r2SCAN run on tetragonal La2Cu4Ga3Si in P-4m2 finished: elastic constant (C11) = 169 GPa, elastic constant (C12) = 41.1 GPa, elastic constant (C13) = 78.7 GPa, elastic constant (C33) = 134 GPa, elastic constant (C44) = 50.5 GPa, elastic constant (C66) = 35.7 GPa
r²SCAN+U run on monoclinic Ca2MgFeSi4O12 in C2 finished: mean Bader charge (Ca) = 1.64 e, mean Bader charge (Mg) = 1.77 e, mean Bader charge (Fe) = 1.52 e, mean Bader charge (Si) = 3.32 e, mean Bader charge (O) = -1.65 e
r2SCAN run on rhombohedral Sr4Zn2Ga in R-3m finished: width of hyperbolic range = 0.00 eV, mean interband ε2 from 800 to 2500 nm = 39
r2SCAN run on PdSbAs in P213 finished: electrons per atom (filled shells, As 4s) = 1.7, band centre from the Fermi level (filled shells, As 4s) = -10.87 eV, electrons per atom (filled shells, As 4p) = 3.5, band centre from the Fermi level (filled shells, As 4p) = -3.14 eV
r2SCAN run on orthorhombic LaY2Au2Zn2Si4 in Immm finished: absorption of a small sphere in water (400 to 700 nm) = 14 μm²/μm³, absorption of a small sphere in water (700 to 1350 nm) = 6.5 μm²/μm³
r2SCAN run on orthorhombic La4PtSn8 in Pmm2 finished: mean Bader charge (La) = 1.44 e, mean Bader charge (Pt) = -1.47 e, mean Bader charge (Sn) = -0.53 e
r2SCAN run on tetragonal Sc5Co4Ir in P4/mmm finished: mean Bader basin volume (Sc) = 10.5 Å³, mean Bader basin volume (Co) = 20.1 Å³, mean Bader basin volume (Ir) = 24.4 Å³
r2SCAN run on monoclinic Pt13In9 in C2/m finished: electrons per atom (filled shells, Pt 5d) = 9.1, band centre from the Fermi level (filled shells, Pt 5d) = -3.24 eV, electrons per atom (filled shells, In 5s) = 1.1, band centre from the Fermi level (filled shells, In 5s) = -6.54 eV, electrons per atom (filled shells, In 5p) = 2.0, band centre from the Fermi level (filled shells, In 5p) = -4.29 eV
r²SCAN+rVV10 run on Rb2CePmSe4 in P2/m finished: electrons per atom (filled shells, Se 4p) = 4.9, band centre from the valence band top (filled shells, Se 4p) = -2.66 eV
r²SCAN+rVV10 run on orthorhombic Rb3NbTe2Se2 in Fmm2 finished: volume = 39 Å³/atom
r²SCAN+rVV10 run on monoclinic C11H11ClNO5Re in Pc finished: nearest neighbours (H–C) = 1.08 Å, nearest neighbours (C–O) = 1.16 Å, nearest neighbours (N–C) = 1.34 Å, nearest neighbours (Re–C) = 1.87 Å, nearest neighbours (Re–Cl) = 2.49 Å
r2SCAN run on orthorhombic SrPtSn2 in Immm finished: reflectance (450 nm) = 44 %, reflectance (550 nm) = 46 %, reflectance (633 nm) = 49 %, reflectance (650 nm) = 49 %